{"formula": "the fourth transition state in the aqueous cleavage of the Si-O bond of SiF3-OHf(OH)3 (a cluster model of a silicate of Hf) by water", "case": "3 further explicit waters, in pure water, associative path; at this point: H transfer", "xc": "B3LYP-D4/C-PCM", "r(Si–O_leaving) [angstrom]": 1.844, "imaginary frequency (absolute value) [cm-1]": 534}
{"formula": "first intermediate in the aqueous cleavage of the Si-O bond of SiF3-OTi(OH)3 (a cluster model of a silicate of Ti) by water", "case": "3 further explicit waters, in pure water, associative path; at this point: adduct", "xc": "B3LYP-D4/C-PCM", "r(Si–O_leaving) [angstrom]": 1.654}
{"formula": "third transition state in the aqueous cleavage of the Si-O bond of Si(OH)3-OC(O)CH3 (a cluster model of deposited SiO2) by water (helped by H3PO4)", "case": "3 further explicit waters, etchant at 1 mol/L, associative path; at this point: Si-O breaks", "xc": "B3LYP-D4/C-PCM", "r(Si–O_leaving) [angstrom]": 2.285, "imaginary frequency (absolute value) [cm-1]": 158}
{"formula": "intermediate in the aqueous cleavage of the Si-O bond of Si(OH)3-OSi(NH2)3 (a cluster model of silicon oxynitride) by H3PO4", "case": "3 further explicit waters, etchant at 1 mol/L, associative path; at this point: adduct", "xc": "B3LYP-D4/C-PCM", "r(Si–O_leaving) [angstrom]": 1.672}